DFT results

Q: What does DFT (PBEsol) give for ScSbS2 (C2/c)?
A: The DOS within ~0.2 eV of EF is 0.163 states/eV per atom.

Task: estimate the optB88-vdW result for PbAgF6 (P-1) (on the lattice of AgSnF6).
Answer: DOS within ~0.2 eV of EF 0.556 states/eV per atom

Task: estimate the optB88-vdW result for Al2Rh3Y (P6/mmm) (on the lattice of YCu3Al2).
Answer: DOS within ~0.2 eV of EF 0.622 states/eV per atom

Task: estimate the DFT-LDA result for Hf2SSe2Te (P3m1) (on the lattice of Ge2SSe2Te).
Answer: DOS within ~0.2 eV of EF 0.256 states/eV per atom

Q: What does SCAN give for Zr2Se (P-3m1)?
A: The DOS within ~0.2 eV of EF is 0.329 states/eV per atom and the avg. Fermi velocity vF is 3.049 10⁵ m/s.

Task: estimate the DFT-LDA result for Sc2PBi (P63/mmc) (+1% biaxial strain in the (11-20) plane) (remark: doubtful: it relaxed to a cell whose proportions differ from the given one's by over 8%).
Answer: DOS within ~0.2 eV of EF 0.666 states/eV per atom, strain energy Es 1.059 meV per atom and ⟨σ∥⟩ (tension positive) 0.857 GPa

Task: estimate the hybrid DFT (HSE06) result for Ni2VSi2 (I4/mmm) (on the lattice of TaNi2Si2).
Answer: DOS within ~0.2 eV of EF 0.260 states/eV per atom, spin polarization near the Fermi level -48.30 % and largest atomic spin magnetic moment 1.688 μ_B

Q: What does r2SCAN+rVV10 give for Ag3CoAl4 (P4/mmm)?
A: The DOS within ~0.2 eV of EF is 0.269 states/eV per atom, the spin polarization near the Fermi level is 3.77 % and the largest atomic spin magnetic moment is 0.968 μ_B.

Task: estimate the DFT (PBEsol) result for SnGaHf4N2 (P-6m2).
Answer: DOS within ~0.2 eV of EF 0.393 states/eV per atom, modulus of rigidity (Hill average) 97.87 GPa, isotropic Young's modulus in the Voigt–Reuss–Hill (VRH) scheme 245.8 GPa, elastic constant C11 285.1 GPa, elastic constant C12 91.01 GPa and elastic constant C13 120.5 GPa

Task: estimate the hybrid DFT (HSE06) result for CuNi2PdSc4 (R-3m) (-0.5% biaxial strain in the (10-10) plane).
Answer: DOS within ~0.2 eV of EF 0.472 states/eV per atom, strain energy Es 0.449 meV per atom and ⟨σ∥⟩ (tension positive) -0.848 GPa

Task: estimate the GAM result for Sn4PtPd3 (Pm).
Answer: DOS within ~0.2 eV of EF 0.263 states/eV per atom

Task: estimate the DFT (PBEsol) result for Hg2Zr3Hf (P4mm).
Answer: DOS within ~0.2 eV of EF 1.029 states/eV per atom, modulus of rigidity (Hill average) 25.70 GPa, isotropic Young's modulus in the Voigt–Reuss–Hill (VRH) scheme 71.55 GPa, elastic constant C11 162.2 GPa, elastic constant C12 63.35 GPa and elastic constant C13 116.8 GPa

Q: What does MS-B86bl give for RuWSiGe3 (Amm2)?
A: The DOS within ~0.2 eV of EF is 0.610 states/eV per atom.

Task: estimate the DFT (PBEsol) result for AlGaCuTa (Pmmm).
Answer: DOS within ~0.2 eV of EF 0.242 states/eV per atom, avg. Fermi velocity vF 6.811 10⁵ m/s, modulus of rigidity (Hill average) 89.32 GPa, isotropic Young's modulus in the Voigt–Reuss–Hill (VRH) scheme 225.6 GPa, Drude plasma energy ħω_p averaged over directions 5.157 eV and bulk resistivity × MFP, directional mean 15.68 10⁻¹⁶ Ω m²

Task: estimate the r2SCAN-L result for 2H-TaS2 (P63/mmc) (+3% uniaxial strain along [1-100], other dimensions held).
Answer: DOS within ~0.2 eV of EF 0.839 states/eV per atom

Task: estimate the LDA (VWN) result for GaCuPt2 (Fm-3m).
Answer: DOS within ~0.2 eV of EF 0.474 states/eV per atom and avg. Fermi velocity vF 6.299 10⁵ m/s